| Compound | Symmetry | Case | Theory | Result |
|---|---|---|---|---|
| PdNi8 | No. 139 | - | PBEsol | density of states within about 0.2 eV of the Fermi level 1.649 states/eV per atom; spin polarisation near the Fermi level -79.17 %; shear modulus (Hill average) 100.4 GPa; Young's modulus (Hill average) 262.1 GPa; elastic constant C11 381.4 GPa; elastic constant C12 109.1 GPa |
| Sc2C | No. 164 | +1% biaxial strain in the (0001) plane | PET-OMat-S (machine-learned potential) | volume 18.4 Å³/atom |
| BaAgGe3 | No. 107 | - | HSE06 | bulk modulus 59 GPa |
| Ac4N2O2BrCl | No. 8 | - | r²SCAN+D3(BJ)-ATM | electron effective mass 0.34 m_e |